Computed values

At the r2SCAN level, an Ac_i⁰ center in monoclinic AcMnOTe2 (#12) (simulation box of 30 atoms) (remark: not the ground state) shows a mean density of states in a window of roughly ±0.4 eV centred on E_F of 0.206 states/eV per atom, a spin polarization near E_F of 85.44 %, a total spin moment per cell of 27 Bohr magnetons and a maximum site-projected spin moment of 4.158 Bohr magnetons.